DFT results

Si(100)-(2×1), with one H on each dimer atom, etch step H2O2(g) → H2O (near the surface, with no covalent bond to it) + O (on its neighbour Ge and a further Si), with the surface's Ge-Si parted (the first reaction of H2O2 near the Si-Ge back bond of (*Ge)(*Si)(*SiH)SiH; Ge in place of one of the site's Si neighbours), 1.18 nm² cell | r2SCAN+rVV10 | O-O distance at the transition state (a bond that the reaction breaks): 1.71 Å | lower bound on the transition state's imaginary frequency: 425 cm-1